Computed values

| Crystal | Space group | Case | Functional | Remark | Result |
|---|---|---|---|---|---|
| Li₂MgGeO₄ | #7 | - | r²SCAN's bands fitted to HSE06's (with spin-orbit coupling) | - | band gap of the bands used, in HSE06 with spin-orbit coupling 5.90 eV |
| HfVO₄ | #12 | - | Boltzmann equation in r²SCAN+U | without scattering by spins | ratio of the best direction's lattice thermal conductivity to the worst's at 300 K by the Boltzmann equation in r2SCAN+U 1.77; lattice thermal conductivity in its worst direction at 300 K by the Boltzmann equation in r2SCAN+U 5.55 W/(m K); mean lattice thermal conductivity in r2SCAN+U at 300 K 7.47 W/(m K) |
| wurtzite-stannite Cu₂ZnGeS₄ | #31 | - | DFT (r2SCAN) | - | lattice thermal conductivity in its best direction at 300 K by the Boltzmann equation in r2SCAN 9.20 W/(m K) |
| C15 TaV₂ | #227 | - | the Boltzmann equation for a metal (on r²SCAN's electron-phonon coupling, with PBEsol's spin-orbit correction) | - | mean free path of electrons at 300 K in r2SCAN, with any correction for spin-orbit coupling 1.6 nm; phonon-limited resistivity at 300 K in r2SCAN, with any correction for spin-orbit coupling 98.39 μΩ cm; resistivity at 300 K of a square wire 8 nm wide in r2SCAN, with any correction for spin-orbit coupling 114.2 μΩ cm; Drude lifetime of the electrons at 300 K in r2SCAN, with any correction for spin-orbit coupling 5.6 fs; ratio of the highest to the lowest resistivity by direction in r2SCAN, with any correction for spin-orbit coupling 1.00; phonon-limited resistivity at 300 K along the best direction in r2SCAN, with any correction for spin-orbit coupling 98.39 μΩ cm |
| Nd₂RhAg | #11 | - | r²SCAN, from the optical spectrum | - | plasma energy of the free electrons 3.80 eV |
| Cd₃SeS₂ | #9 | - | DFT (r2SCAN) | - | formation energy -0.79 eV/atom |
| SrLaMnSbO6 | Pc | - | DFT (r2SCAN) | - | shear modulus 64 GPa; Young's modulus 166 GPa |
| Cu₂CdSnSeS₃ | #8 | (001)-oriented surface | DFT (r2SCAN) | may be polar | surface energy 0.91 J/m2 |
| Pd7InAs2 | I4/mmm | - | r²SCAN+rVV10 | - | magnetic moment 0.00 μB/atom |
| NiSiO₃ | #15 | - | hybrid DFT (HSE06) | - | free path beyond which half of the heat is carried at 300 K by the Boltzmann equation in HSE06 12.4 nm; share of the heat-carrying phonons' scattering that is by four-phonon collisions at 300 K by the Boltzmann equation in HSE06 13.9 % |
| Ba₃IrN₃ | #176 | (101̄0)-oriented surface | r²SCAN+rVV10 | - | surface energy 0.68 J/m2 |
| SrBON | #14 | - | r²SCAN, of the electrons alone, at long wavelengths | - | birefringence 0.131; refractive index 1.884 |